Within PBE0-D3(BJ)//ωB97X-D3(BJ), the gas-phase dissociative electron attachment e⁻ + TaH3 → TaH2 + H⁻ (remark: not checked against measurements; a ground state's spin is unsure) is found to have a thermochemical threshold at 0 K of 2.47 eV.
The reaction [C2H3O2]* + Hf(NEtMe)4 → NEtMe* + [C2H3O2]Hf(NEtMe)3* (Hf(NEtMe)4 = tetrakis(ethylmethylamido)hafnium) at a full inhibitor layer of acetic acid (bound by AcOH + OH* → C2H3O2* + H2O; 6.7 per nm²), less one molecule per cell, on a-HfO2 (6.7 OH/nm²) (1.19 nm² periodic slab model) was studied in r2SCAN+rVV10 (remark: not checked against measurements; one patch of a glass that a learned potential made), where its reaction energy to the adsorbed products, relative to the separated reactants equals 0.51 eV.
Within optB88-vdW//rev-vdW-DF2, the reaction CF3C(O)2CHC(CF3)O* → CHC(CF3)O* + CF3C(O)O* on Ru(0001) (remark: the same calculation in rev-vdW-DF2 missed its lab check) is found to have an activation barrier relative to the adsorbed reactant of 0.47 eV.
Within r2SCAN+rVV10, a top Mn atom (originally bonded to 5 O) on bare MnO(100) (1.35 nm² cell) is found to have a Bader atomic charge of Mn of 1.43 e and a smallest bond length linking the manganese atom to the surface of 2.17 Å.
Within B2GP-PLYP-D3(BJ)//ωB97X-D3(BJ), gaseous MnCl2 (name: manganese dichloride) (remark: not checked against measurements; spin-contaminated) is found to have an ionization energy (adiabatic) of 10.96 eV, a vertical first electron affinity of 1.25 eV, an EA (adiabatic) of 1.28 eV and a VDE (anion) of 1.30 eV.
Within scalar-relativistic CCSD(T), the Ni–Xe pair (neutral atoms, isolated) (pair energy minus the sum of the isolated-atom energies, lowest state found) (remark: not checked against measurements) is found to have a two-body interaction energy at 2.4 Å separation of 0.392 eV and a two-body interaction energy at 2.6 Å separation of 0.230 eV.
Within r2SCAN, an O atom (bonded to 2 In and 2 Zn; 2.44 Å from the defect) at interstitial H (charge -1; as a hydroxyl; nearest metals In at 2.5 Å, Zn at 2.6 Å, Ga at 2.6 Å, In at 2.6 Å and In at 3.0 Å) in amorphous In-Ga-Zn-O (In:Ga:Zn = 2:1:1) (remark: not checked against measurements; a learned potential made the glass; it may ionize in a larger cell; metals trap two of the electrons, and in HSE06 such forms are almost never as stable as charge +1; includes a lasting rearrangement of the glass; without the cell's charged background, about 0.2 eV higher per unit of positive charge; with the core hole its sign may differ) is found to have an initial-state O 1s core-level binding energy shift relative to the O average in the defect-free film of -0.13 eV and an O 1s binding energy shift in the initial-state approximation, relative to the same atom without the defect of -0.18 eV.
Within PBEsol + Boltzmann transport with a constant mean free path, Rb (space group No. 229) (at the r2SCAN equilibrium geometry) (remark: the same calculation in r2SCAN missed its lab check) is found to have an ordinary Hall effect (OHE) coefficient at 295 K (weak field, negative for electrons) of -5.92 ×10⁻¹⁰ m³/C.